At the r²SCAN+rVV10 level, PdSnS in P213 shows a shear modulus μ of 51 GPa and a Young's modulus of elasticity of 133 GPa.
According to r²SCAN+U, Na$_{2}$Ta$_{4}$O$_{11}$ in R$\bar{3}$c has a shear modulus μ of 58.1 GPa and a Young's modulus of elasticity of 156 GPa.
At the r²SCAN level, Hf(CN$_{2}$)$_{2}$ in Pbcn shows a shear modulus μ of 20 GPa and a Young's modulus of elasticity of 54 GPa.
According to r²SCAN+rVV10, BiZn$_{4}$Sb$_{7}$O$_{16}$ in P1 has a shear modulus μ of 24 GPa and a Young's modulus of elasticity of 62 GPa.
At the r²SCAN level, KBiTiVO$_{6}$ in Pma2 shows a shear modulus μ of 41 GPa and a Young's modulus of elasticity of 101 GPa.
At the r²SCAN level, Li$_{2}$PdAu in Fm$\bar{3}$m shows a shear modulus μ of 21 GPa and a Young's modulus of elasticity of 57 GPa.
At the r²SCAN+rVV10 level, ordered ZnTe$_{0.5}$Se$_{0.5}$ in R3m shows a shear modulus μ of 27 GPa and a Young's modulus of elasticity of 70 GPa.
According to r²SCAN, LiBr in P6$_{3}$/mmc has a shear modulus μ of 17 GPa and a Young's modulus of elasticity of 42 GPa. In experiments on LiBr (NaCl structure, Fm-3m), the Young's modulus is 37.67 GPa (polycrystal, 298 K, Voigt-Reuss-Hill average of single-crystal constants, from single-crystal elastic constants). In experiments on LiBr (rock salt, Fm-3m), the shear modulus is 14.7 GPa (300 K, Hill average of single-crystal elastic constants, ultrasonic pulse).
At the r²SCAN+D4 level, Zr$_{2}$CBr$_{2}$ MXene shows a shear modulus μ of 28 GPa and a Young's modulus of elasticity of 71 GPa.
At the r²SCAN level, YSiS in P3m1 shows a shear modulus μ of 51 GPa and a Young's modulus of elasticity of 131 GPa.
At the r²SCAN level, rutile-type MgH$_{2}$ shows a shear modulus μ of 38 GPa and a Young's modulus of elasticity of 92 GPa.
According to GGA-PBEsol, BaPo in Fm$\bar{3}$m has a shear modulus μ of 16 GPa and a Young's modulus of elasticity of 40 GPa.